DFT results

Task: estimate the r2SCAN result for the (211) Ti2TaSi2 surface (space group P4/mbm) (remark: on (211), next to Ta and Ti).
Answer: H2O dissociated-state energy with the fragments next to each other (r2SCAN meta-GGA) -3.13 eV

Q: What does r2SCAN give for the (001) Y4Cu2AuSb8 surface (space group P-4m2) (remark: on the Y side of (001), next to Y)?
A: The H2O dissociated-state energy with the fragments next to each other (r2SCAN meta-GGA) is -0.47 eV.